| Compound | Symmetry | Case | Functional | Mean separation of the defect's magnesium atom from 4 neighbouring carbon atoms [angstrom] |
|---|---|---|---|---|
| 4H-silicon carbide | No. 186 | complex of a magnesium atom occupying a silicon lattice site and a vanadium atom occupying a silicon lattice site, 4H host, defect with charge +1 and Cs point-group symmetry | PBEsol at r2SCAN's lattice | 2.113 |